Computed values

According to GGA-PBEsol, beta-TiPt has an electronic density of states near the Fermi level (within about 0.2 eV) of 1.359 states/eV per atom, an average Fermi velocity of 4.073 10⁵ m/s and an energy relative to the Pmma phase of 166.9 meV/atom. According to SCAN+rVV10, W (tungsten) (uniaxial strain ε = -2.25% along [111]) has an electronic density of states near the Fermi level (within about 0.2 eV) of 0.420 states/eV per atom, an average Fermi velocity of 8.770 10⁵ m/s and a σ (uniaxial, tension positive) of -9.975 GPa. According to GGA-PBEsol, hexagonal Sc3CoSn3Ge2 (P-62m, #189) has an electronic density of states near the Fermi level (within about 0.2 eV) of 0.847 states/eV per atom. At the WC level, Rh (metallic rhodium) (uniaxial strain ε = +1.2% along [111]) shows an electronic density of states near the Fermi level (within about 0.2 eV) of 1.344 states/eV per atom and an average Fermi velocity of 5.970 10⁵ m/s.